Simulation summary

We ran r2SCAN on tetragonal niobium trialuminide [I4/mmm, tetragonal] (D022 structure, in biaxial tension in (001), equal strains in the plane, free along its normal) (remark: not checked against measurements) and found that its ideal biaxial strength (first peak of the true stress) is 23.5 GPa, its engineering biaxial strain at the peak stress is 14 % and its ratio of the ideal strength to the biaxial modulus is 0.067.

We ran PBEsol on TaAl3 [I4/mmm] (D022 structure, in biaxial tension in (110), equal strains in the plane, free along its normal) (remark: not checked against measurements; in r2SCAN an instability sets in before the peak) and found that its ideal biaxial strength (first peak of the true stress) is 25.1 GPa and its engineering biaxial strain at the peak stress is 18 %.